First-principles data

pristine α-Al2O3(0001), surface O atom (bonded to 5 Al; 2.2 Å below the adsorbate-free surface's top heavy atom; one of 2 alike) beside reacted SiH2 (split into Si (on O) and 2 × H (on Al)), areal coverage of 0.73 per square nanometer / r2SCAN+rVV10 (remark: other products may be lower) / shortest bond length O-Al: 1.86 Å / longest bond length O-Al: 2.13 Å